| crystal | symmetry | method | volume [Å³/atom] |
|---|---|---|---|
| Al5InAs6 | Cm | DFT-PBEsol | 24 |
| K₃P | P6₃/mmc | DFT-PBE | 36 |